1. PtS2, sheet: PW91 E<sub>vac</sub> − E<sub>CBM</sub> 4.7 eV
2. ZrTiO4 (space group Pmn21), (100) surface, 7.8 Å film: DFT (r2SCAN) E<sub>vac</sub> − E<sub>CBM</sub> 3.3 eV
3. BiSbTe<sub>3</sub>, neutral Vac<sub>Te</sub> (next to 1 Bi and 2 Sb) in a sheet, 20-atom cell: DFT (LDA) (remark: doubtful) E<sub>vac</sub> − E<sub>CBM</sub> 4.6 eV
4. Cd3Se2S (space group Imm2), (100) surface, 4.3 Å film: DFT-PBE E<sub>vac</sub> − E<sub>CBM</sub> 3.9 eV